First-principles data

At the r2SCAN+rVV10 level, BaLaAlO4 (P212121, No. 19) shows a net moment of 0.00 μB/atom.
According to r2SCANh, BaGa2GeS6 (BGGS) (P1, No. 1) has a net moment of 0.00 μB/atom.
According to r2SCAN, Sc2Pt4GaGe (P4/mmm) has a net moment of 0.00 μB/atom.
At the r2SCAN level, Co5Ni (C2/m, No. 12) shows a net moment of 1.65 μB/atom.
According to r2SCAN, Ca2FeNbO6 (P21/c) has a net moment of 0.00 μB/atom.
At the optB86b-vdW level, La2TeI2 (R-3m, No. 166) shows a net moment of 0.00 μB/atom.
According to HSE06+D3, InBr2 (indium(II) bromide) (Pnna, No. 52) has a net moment of 0.00 μB/atom.
At the PBE0 level, Ba8In8O19 (Cm, No. 8) shows a net moment of 0.00 μB/atom.
According to r2SCAN, Fe9Ir3B4 (Pm, No. 6) has a net moment of 1.52 μB/atom.
According to r2SCAN, inverse Heusler Fe2RhGe has a net moment of 1.36 μB/atom.
At the r2SCAN level, Sm2AlGe6 (C2/m, No. 12) (remark: 4f moments left out) shows a net moment of 0.00 μB/atom.
At the r2SCAN level, Sr3Sc4O9 (R32, No. 155) shows a net moment of 0.00 μB/atom.
At the r2SCAN+D4 level, trigonal dilithium hexafluorozirconate shows a net moment of 0.00 μB/atom.
According to PBEsol, Ho3Y (P63/mmc, No. 194) (remark: 4f moments left out) has a net moment of 0.00 μB/atom.
According to HSE06+D3, GeSbSe (Pnna, No. 52) has a net moment of 0.00 μB/atom.
According to r2SCAN, ScRh3Ge2 (P63/mmc, No. 194) has a net moment of 0.00 μB/atom.